Calculated properties

[PBEsol ΔSCF on r2SCAN+rVV10 geometries] hydroxylated monoclinic ZrO2(-111) surface (4.5 bridging OH/nm²), Br atom (bonded to Zr of the surface; accepting 2 H bonds from O) of reacted HBr (split into Br (on Zr) and H (on O)), coverage 0.75 per nm² (remark: not checked against measurements; other products may be lower): chemical shift ΔE_b of the bromine 3d5/2 binding energy relative to bromine bonded to hydrogen in HBr vapour = -4.06 eV